DFT results

rev-vdW-DF2 predicts that the band of the Si-H stretch of SiH bonded to three Si (one mode per cell) at the reacting site before the step Si-H* + SiPh(OMe)3 → Si-SiPh(OMe)2* + MeOH on Si(100)-(2×1):H with one H bonded to each Si of every dimer (cell area 1.2 nm²) (remark: not checked against measurements) has an infrared intensity (per cell, field normal to the surface) of 17 km/mol. GGA-PBEsol gives the band of the torsion of OH bonded to Ta (the lower in wavenumber of 2 such; one mode per cell) at the reacting site before the step Ta-O-H* + HfCl4 → Ta-O-HfCl3* + HCl (earlier: TaCl5 binds at O-H and loses Cl as HCl, then H2O replaces the grafted group's Cl with OH, releasing HCl (four times)) on α-cristobalite SiO2(101) surface with 4.9 single silanol groups per nm² (cell area 1.6 nm²) (remark: not checked against measurements; less sure, as it couples to atoms that were held; rough, from few k-points) an infrared intensity (per cell, summed over both in-plane directions) of 57 km/mol. r2SCAN+rVV10 gives the band of the antisymmetric Ti-Cl stretch of Cl bonded to Ru and Ti (one mode per cell) at the reacting site after the step TiCl3* → TiCl2* + Cl* (earlier: TiCl4 dissociates at its bond to Cl) on pristine Ru(0001) (cell area 1.0 nm²) (remark: not checked against measurements; the product may have lower forms) an infrared intensity (per cell, field normal to the surface) of 0.1 km/mol. r2SCAN+rVV10 gives the band of the symmetric N-C stretch of CH3 bonded to N (3 modes per cell) at the reacting site after the step O-H* + Hf(NMe2)4 → O-Hf(NMe2)3* + HNMe2 on Ge(100)-(2×1) with 0.5 ML OH and 0.5 ML H (one of each on every dimer, OH all on one side of the row) (cell area 1.3 nm²) (remark: not checked against measurements; the product may have lower forms) an infrared intensity (per cell, field normal to the surface) of 27 km/mol. GGA-PBEsol gives the band of the symmetric C-H stretch of CH3 bonded to N (6 modes per cell) at the reacting site after the step Hf(NMe2)4 → Hf(NMe2)3* + NMe2* on bare AlN(10-10) (0.9 nm² cell) (remark: not checked against measurements; the product may have lower forms) an infrared intensity (per cell, field normal to the surface) of 100 km/mol. rev-vdW-DF2 gives the band of the umbrella of CH3 bonded to Si (3 modes per cell) at the reacting site after the step SiMe3(NMe2) → SiMe3* + NMe2* on pristine GaAs(110) (cell area 1.4 nm²) (remark: not checked against measurements; the product may have lower forms) an infrared intensity (per cell, field normal to the surface) of 6.7 km/mol. GGA-PBEsol gives the band of the Ga-O stretch of O bonded to Ga and Zn (mixed with the motion of the slab's own bonds; Zn-O stretch of O bonded to Ga and Zn; one mode per cell) at the reacting site after the step O-H* + O-ZnEt* → (O)2Zn* + C2H6 (earlier: ZnEt2 binds at O-H and loses Et as C2H6) on amorphous InGaZnO4 surface model (OH coverage = 6.9 nm⁻²) (cell area 1.2 nm²) (remark: not checked against measurements; one small patch, and a learned potential made the glass; the product may have lower forms; rough, from few k-points) an infrared intensity (per cell, summed over both in-plane directions) of 240 km/mol. rev-vdW-DF2 predicts that the band of the Hf-N stretch of N bonded to two C and Hf (mixed with the rock of CH3 bonded to N; one mode per cell) at the reacting site after the step Hf(NMe2)4 → Hf(NMe2)3* + NMe2* on pristine GaN(10-10) (cell area 1.0 nm²) (remark: not checked against measurements; the product may have lower forms) has an infrared intensity (per cell, field normal to the surface) of 17 km/mol.